## BaMoF6 (space group R-3), V substituting for Mo, 1 in 4
DFT (r2SCAN) results
lattice constant a: 6.343 angstrom
c-axis lattice parameter: 15.39 angstrom
average distance from the dopant site to its 6 nearest neighbors: 1.851 angstrom
relative variation of the volume per atom: -4.945 %

## V6WMo (space group Amm2), neutral vanadium vacancy defect (Va_V) (site 2 of 4), 32-site supercell
optB88-vdW results
near-Fermi-level density of states (DOS, window half-width ≈ 0.4 eV): 1.303 states/eV per atom

## SnZnCrSe4 (space group Imma)
DFT (r2SCAN) results
lattice constant a: 7.703 angstrom
lattice constant b: 7.718 angstrom
c-axis lattice parameter: 10.98 angstrom

## HfPdCu, film with its surfaces parallel to the (110) planes, ~7 Å thick, outermost Cu replaced by Mn
DFT-LDA results
E_vac − E_F: 4.54 eV

## SiS2 (space group P2_1/c), In substituting for Si (In_Si), 1 out of 12
rVV10 results
energy of substitution: 1.93 eV

## RaCrS2, film with its surfaces parallel to the (001) planes, approximately 9 Å thick, indexed in the unit cell of the ordered structure
HSEsol results
magnetic moment per atom: 1.00 μB/atom

## TiRuCoGe (space group F-43m)
DFT (r2SCAN) results
remark: doubtful: it includes the strain energy of another functional's geometry
ΔE_f: -0.56 eV/atom

## Hf3ZrV4C6N2 (space group Pm)
DFT (r2SCAN) results
ρ: 9.129 g/cc
mean NN distance: 2.168 angstrom
lattice constant a: 5.450 angstrom
lattice constant b: 3.143 angstrom
c-axis lattice parameter: 10.05 angstrom
conventional-cell β: 100.4 deg